{"compound": "CdZn2Te3", "space_group": "P3m1", "system": "(11-20) surface, 4.3 Å film", "method": "DFT-LDA", "ionisation energy [eV]": 5.5}